First-principles data

Q: What does transition-state theory on ωB97M-V//r²SCAN+rVV10 give for the reaction O-H* + MoCp2H2 → O-MoH(C5H5)2* + H2 (MoCp2H2 = bis(cyclopentadienyl)dihydridomolybdenum) at a full inhibitor layer of bis(dimethylamino)dimethylsilane (bound by SiMe2(NMe2)2 + H* → SiC4H12N* + C2H7N; 2.1 per nm²) on amorphous SiO₂ surface with an OH density of 4.1 nm⁻² (A = 1.45 nm², P = 10 Pa) (remark: not checked against measurements; a spectator ligand has slipped on or left its metal; an unconfirmed saddle; one patch of a glass that a learned potential made; the separated products may be too high; the slab has a lower form; with estimated vibrations)?
A: The log10(r_net / s⁻¹) per site at 150 °C, competing reactions neglected is -27.9, the log10(r_net / s⁻¹) per site at 250 °C, competing reactions neglected is -22.7 and the log10(r_net / s⁻¹) per site at 350 °C, competing reactions neglected is -19.1.

Task: estimate the RPBE//rev-vdW-DF2 result for CH₂(ads) on hex. MoSi₂(101̄1) (Si-term.) (remark: the same calculation in rev-vdW-DF2 missed its lab check).
Answer: ΔE_form (ref. CH₄(g) and H₂(g)) 0.69 eV

Task: estimate the DFT-r2SCAN result for H trapped at a vacancy of C in Ta2C (P-3m1) (H next to 6 Ta, including the vacancy's formation, H taken from H2 gas, removed C referred to the pure element) (remark: not checked against measurements).
Answer: solution energy without ZPE correction 2.93 eV and solution energy E_sol including zero-point energy 2.91 eV

Q: What does PBE0-D3(BJ)//ωB97X-D3(BJ) give for gaseous n-Si4H10 (name: tetrasilane) (remark: this method's mean absolute error is over its lab check's limit)?
A: The adiabatic EA is 0.26 eV.

Q: What does TASK on r²SCAN geometries give for the P63mc phase of ZnO incorporating 1.2×10²¹ Sc atoms per cm³ in place of 2.78% of its Zn atoms (periodic charge-neutral doping, pristine r2SCAN lattice constants, SOC not included) (remark: not checked against measurements)?
A: The carrier group velocity at the Fermi surface divided by that of the pristine host band, corrected for the array's zone folding is 0.99, the spectral weight of the band crossing E_F after unfolding is 98 %, the Sc-derived fraction of the band at the Fermi level E_F is 1.0 % and the projected weight of the undoped band on the atom to be replaced, at the Fermi surface is 1.2 %.

Task: estimate the DFT-r2SCAN result for an O atom (bonded to 1 In and 3 Zn; 3.03 Å from the defect) at an O vacancy holding one H (charge -1; as H on metal; the missing O was bonded to 3 In; nearest metals In at 2.1 Å, In at 2.1 Å, In at 2.3 Å, In at 3.5 Å and Zn at 3.5 Å) in amorphous In-Zn-O with In:Zn = 1:5 (remark: not checked against measurements; a learned potential made the glass; it may ionize in a larger cell; metals trap two of the electrons, and in HSE06 such forms are almost never as stable as charge +1; without the cell's charged background, about 0.2 eV higher per unit of positive charge; with the core hole its sign may differ).
Answer: initial-state O 1s core-level binding energy shift relative to the O average in the defect-free film 0.26 eV and defect-induced initial-state shift in the O 1s binding energy of the same atom -0.19 eV

Task: estimate the HSE06//r²SCAN+rVV10 result for In/InAs(110) (single adatom, bare surface) (remark: the same calculation in r2SCAN+rVV10 missed its lab check on barriers).
Answer: hopping barrier along the easiest diffusion direction 0.170 eV and adatom migration barrier for hopping in the second most favourable direction 0.445 eV

Q: What does HSE06+rVV10 on r²SCAN+rVV10 geometries give for a lone Co atom on free-standing graphene with a single C vacancy, strained by +4% biaxially (remark: the same calculation in r2SCAN+rVV10 missed its lab check)?
A: The E_ads at the most favorable site, referenced to the isolated atom, positive for binding is 6.88 eV, the E_TS − E_free atom for penetration through the sheet is -5.13 eV, the energy of the most strongly bound site measured from the adatom state on the pristine sheet is -6.42 eV and the energy change from an adatom on the pristine sheet to the transition state for crossing the sheet is -4.67 eV.

Task: estimate the HSE06 ΔSCF on r²SCAN geometries result for an In atom (neighbours O at 2.01, 2.08, 2.27 and 2.28 Å; H at 1.87 Å; nearest metal Zn at 2.99 Å; 1.87 Å from the defect) at an O vacancy holding one H (charge +1; as H on metal; the missing O was bonded to 4 In; nearest metals In at 2.1 Å, In at 2.2 Å, In at 2.2 Å, In at 2.4 Å and Zn at 3.5 Å) in amorphous In-Zn-O with In:Zn = 1:1 (remark: not checked against measurements; a learned potential made the glass; without the cell's charged background, about 0.2 eV higher per unit of positive charge).
Answer: In 3d core-level shift (CLS) from the mean In binding energy in the pristine film 0.19 eV

Task: estimate the r²SCAN+rVV10 result for a surface Zn atom (bonded to 4 O; 2.6 Å below the adsorbate-free surface's top heavy atom) beside the adsorbed product of the step O-H* + O-HfCl3* → (O)2HfCl2* + HCl (earlier: HfCl4 binds at O-H and loses Cl as HCl) on OH-terminated amorphous InGaZnO₄ (6.9 OH nm⁻²) (0.86 nm⁻² coverage) (remark: one small patch, and a learned potential made the glass; the surface is metastable, as it has a lower form; the product may have lower forms).
Answer: smallest bonded Zn–O distance 1.89 angstrom and longest Zn–O bond length 2.02 angstrom

Task: estimate the optB88-vdW//rev-vdW-DF2 result for an adlayer of atomic Co on Co/Si-terminated CoSi(100) (1.17 nm² cell) (remark: not checked against measurements; at best metastable in rev-vdW-DF2; lies above a mixture of thinner and denser layers in rev-vdW-DF2; may be far too high, as forms that rebuild the surface were set aside).
Answer: average formation energy per adsorbate at a coverage of 15.4 nm⁻², relative to bulk Co 0.49 eV

Q: What does HSE06 on r²SCAN geometries give for an O atom (bonded to 2 Ga and 2 Zn; 3.29 Å from the defect) at interstitial H (charge -1; as a hydroxyl; nearest metals Zn at 2.5 Å, In at 2.6 Å, Ga at 2.6 Å, Zn at 2.6 Å and Zn at 2.7 Å) in amorphous InGaZnO_x (In/Ga/Zn molar ratio 2/1/2) (remark: such values missed their lab check; a learned potential made the glass; it may ionize in a larger cell; metals trap two of the electrons, and in HSE06 such forms are almost never as stable as charge +1)?
A: The ¹⁷O quadrupole coupling constant (C_Q) is 4.04 MHz.

Q: What does DFT-PBEsol give for wurtzite AlN with Sr on 12.5% of the cation sites and Ge on 12.5% of the cation sites (stress-free, one quasi-random Al36Sr6Ge6N48 cell) (remark: the same calculation in r2SCAN+rVV10 missed its lab check)?
A: The high-frequency dielectric constant perpendicular to the c axis is 5.21 and the ε_zz^∞ (z ∥ c) is 5.32.

Task: estimate the PBEsol on r²SCAN geometries result for Ta substituting for Ti in amorphous Ti₄₇N₃₃O₂₀ (mean value over the sites sampled) (remark: not checked against measurements; a learned potential made the glass).
Answer: ΔE_sub, reference: bulk Ta, bulk Ti 1.22 eV

Task: estimate the transition-state theory on r²SCAN+rVV10 result for the reaction [C9H15N2]* + Hf(NMe2)4 → NMe2* + [C9H15N2]Hf(NMe2)3* (Hf(NMe2)4 = tetrakis(dimethylamido)hafnium) at a full inhibitor layer of 1,3-diisopropylimidazol-2-ylidene (bound by IiPr → C9H15N2* + ½ H2; 1.3 per nm²) on W(110) (clean surface) (A = 1.48 nm², P = 10 Pa) (remark: not checked against measurements; from a constrained structure, not a true saddle; the final products' energy is unknown; with estimated vibrations).
Answer: log10(r_net / s⁻¹) per site at 150 °C, competing reactions neglected -29.4, log10(r_net / s⁻¹) per site at 250 °C, competing reactions neglected -25.1 and log10(r_net / s⁻¹) per site at 350 °C, competing reactions neglected -22.1

Task: estimate the PBE0-D3(BJ)//ωB97X-D3(BJ) result for the gas-phase dissociative electron attachment e⁻ + SnMe3(dmp) → SnMe2(dmp)⁻ (rearranged) + CH3 (dmp: 3-dimethylaminopropyl) (remark: not checked against measurements).
Answer: reaction threshold energy from thermochemistry at 0 K 1.37 eV

Task: estimate the transition-state theory on r²SCAN+rVV10 result for the reaction Si-CH3 + NH3 → Si-NH2 + CH4 of one molecule with one Si-CH3 bond in amorphous organosilicate dielectric (SiCOH) averaging 0.67 methyl groups per silicon atom (simulated as Si₂₇C₁₈O₄₅H₅₄) (attack at the Si of one SiO3C1 unit, 1.84 Å bond taken as typical, leaving C attached to 3 H and 1 Si at 109°, 111° and 113° to this bond) (remark: not checked against measurements; the glass is a bond-switching model; no tunnelling or back reaction).
Answer: base-10 logarithm of the ZPE-inclusive rate prefactor in s⁻¹ at 900 °C 12.4

Task: estimate the r²SCAN+rVV10 result for the reaction MoO2Cl2 → MoO2Cl* + Cl* at a full inhibitor layer of thiophene (bound by thiophene → C4H3S* + ½ H2; 3.9 per nm²), less one molecule per cell, on bare TiN(100) (1.78 nm² cell) (remark: the inhibitors move aside, over an unknown barrier).
Answer: reacting Mo···Cl separation at the transition state 4.12 angstrom, reacting Mo···Ti separation at the transition state 2.97 angstrom and reacting Cl···Ti separation at the transition state 3.01 angstrom

Q: What does PBEsol + Boltzmann transport with a constant mean free path give for simple cubic antimony (cell and coordinates from the r²SCAN meta-GGA) (remark: the same calculation in r2SCAN missed its lab check; without dispersion, so weakly bound layers or chains may lie too far apart; the lattice has imaginary phonons at 295 K in one or more functionals)?
A: The ordinary low-field Hall coefficient R_H at 295 K (negative for electrons) is 0.098 ×10⁻¹⁰ m³/C.

Task: estimate the transition-state theory on rev-vdW-DF2//r²SCAN+rVV10 result for the reaction Ga (second layer) + Si (top layer) → Ga (top layer) + Si (second layer) (direct exchange between the top two layers; the two bonded atoms swap places directly, with no adatom or vacancy to help) on clean Si(001) 2×1 (A = 2.36 nm² per surface cell) (remark: not checked against measurements; a bare dimer is flat rather than buckled in some state; its electronic state is in doubt).
Answer: log10(k/s⁻¹) at 400 °C 5.8, log10(k/s⁻¹) at 600 °C 7.5, log10(k/s⁻¹) at 800 °C 8.6 and log10(k/s⁻¹) at 1000 °C 9.4

Task: estimate the r²SCAN + transition-state theory result for hydrogen interstitial (H_i) in amorphous In-Ga oxide with In:Ga = 1:2 (simulation cell of 180 atoms, sample ID 5) (remark: a learned potential made the glass; the activation energy is too high, to judge by measurements).
Answer: log10 of the defect diffusion coefficient in cm²/s for charge state +1 at 100 °C -17.5, log10 of the defect diffusion coefficient in cm²/s for charge state +1 at 200 °C -13.9, log10 of the defect diffusion coefficient in cm²/s for charge state +1 at 300 °C -11.6 and log10 of the defect diffusion coefficient in cm²/s for charge state +1 at 400 °C -10.1

Q: What does ωB97M-V/SMD//B3LYP-D4 with 12 explicit outer waters give for the aqueous equilibrium [HfCl(OH)3(H2O)2] + Cl⁻ + H⁺ ⇌ [HfCl2(OH)2(H2O)2] + H2O (remark: not checked against measurements, and ωB97M-V/SMD's mean absolute error on binding constants is 1.8 log units)?
A: The log_10 K (25 °C) is -0.4 and the Δ_rG⦵(25 °C) is 2.4 kJ/mol.

Q: What does rev-vdW-DF2//r²SCAN+rVV10 give for the etch reaction ZnO(s) + 2 HCl(g) + CO(g) → ZnCl2(CO)(g) + H2O(g) of crystalline ZnO (P63mc) (remark: only r2SCAN+rVV10 has a lab check's verdict)?
A: The overall reaction energy, normalised to the number of atoms removed is -0.26 eV.

Q: What does ωB97X-D3(BJ) give for the saddle point for the gas-phase MoO₂Br₂ + BCl₃ → MoO(BCl₂O)Br₂Cl addition (along the singlet reaction coordinate)?
A: The magnitude of the imaginary wavenumber is 36 1/cm and the Hirshfeld fragment charge (first reactant) is 0.31 e.

Task: estimate the r²SCAN+rVV10//rev-vdW-DF2 result for the reaction CH3CHCH2* → CH2CHCH2* + H* on Al-terminated θ-CuAl2(001) (remark: the same calculation in rev-vdW-DF2 missed its lab check).
Answer: barrier height from the adsorbed reactant to the transition state 1.60 eV and apparent activation barrier, referenced to the gas-phase reactant 0.29 eV

Task: estimate the r²SCAN+rVV10 result for an isolated slab with 12 metal-atom layers built from bulk ferroelectric Pca21 ZrO₂ in the (011) orientation (polarization along c, per 38 Å² cell: 3 H₂O on each side, 1 H⁺ removed from the positive side and added to the negative side) (remark: the same calculation in HSE06 missed its lab check; sensitive to the arrangement of H; the k-mesh can miss a band edge).
Answer: ionisation potential from the bulk valence band maximum at the positively polarised face 6.56 eV and IE from the bulk valence band edge (P⁻ face) 6.06 eV

Task: estimate the CCSD(T)//ωB97X-D3(BJ) result for electron-induced dipolar dissociation (DD) of an isolated SbO molecule into Sb⁺ and O⁻ (remark: not checked against measurements; an atom's spin-orbit lowering may be too small).
Answer: reaction threshold energy from thermochemistry at 0 K 11.46 eV

Q: What does PBE0-D3(BJ)/SMD//B3LYP-D4 give for the aqueous oxidation of the Si-Si bond of SiF-Si at a corner of a ten-atom cage cut from silicon and capped with H, as on a (111) face (a cluster model of silicon) by H2O2 (reactants plus 3 explicit H2O, etchant conc. 1 M, multistep oxidative route) (remark: this method missed its lab check; the change with temperature is unreliable)?
A: The log10 k (Eyring, per bond, k in s⁻¹, 80 °C, 1 M etchant) is 0.2.

Task: estimate the PBE0-D3(BJ)//ωB97X-D3(BJ) result for gaseous Ir(NMe2)3 (name: tris(dimethylamido)iridium) (remark: not checked against measurements).
Answer: ionization energy without geometry relaxation 6.57 eV, AIE 6.57 eV, adiabatic EA -0.09 eV and anion vertical electron detachment energy (VEDE) 0.92 eV

Task: estimate the RPBE//rev-vdW-DF2 result for the reaction MoCp2Cl2* + Al(CH3)2* → MoCp2Cl* + Al(CH3)2Cl* on Mo(110) (remark: this method puts whole depositions too far uphill).
Answer: reaction energy for separately adsorbed reactants and products -2.03 eV

Q: What does r²SCAN+rVV10 give for the reaction [C4H9O3P]H* + Mo(NtBu)2(NMe2)2 → [C4H9O3P]Mo(NtBu)2(NMe2)* + HNMe2 (Mo(NtBu)2(NMe2)2 = bis(tert-butylimido)bis(dimethylamido)molybdenum) at a full inhibitor layer of butylphosphonic acid (bound by BuPO3H2 + OH* → PC4H10O3* + H2O; 5.4 per nm²) on amorphous Al₂O₃ surface with an OH density of 7.2 nm⁻² (A = 1.11 nm² per cell) (remark: one patch of a glass that a learned potential made; the reference layer relaxed to a lower form; the slab has a lower form)?
A: The reacting H···N separation at the transition state is 1.32 angstrom, the reacting Mo···O separation at the transition state is 3.92 angstrom, the reacting O···H separation at the transition state is 1.19 angstrom and the reacting Mo···N separation at the transition state is 2.09 angstrom.

Q: What does B2GP-PLYP-D3(BJ)//ωB97X-D3(BJ) give for the gas-phase ion-pair formation e⁻ + Sn(tBu)(NMe2)2 → Sn(NMe2)2⁻ + tBu⁺ + e⁻ (remark: not checked against measurements)?
A: The reaction threshold energy from thermochemistry at 0 K is 6.86 eV.